Calculated properties

optB88-vdW predicts that the point defect Ca_{Au}^{×} (next to 12 Au) in cubic CaAu7 (Fm-3m, cubic) (32-atom supercell, Ca-rich conditions) (remark: doubtful: it includes the strain energy of another functional's geometry) has an E_f of -2.62 eV.
rVV10 gives a sheet of HfSSe (Cm) (1 layer) a calculated smallest valence-to-conduction band gap at the same k-point of 0.870 eV.